1. PuRhCdO6 [P-31c]: r²SCAN+U calculated electronic band gap 0.72 eV